Calculated properties

FePd3Cu3Al in P-4m2 by optB86b-vdW => net magnetization 0.44 Bohr magnetons per atom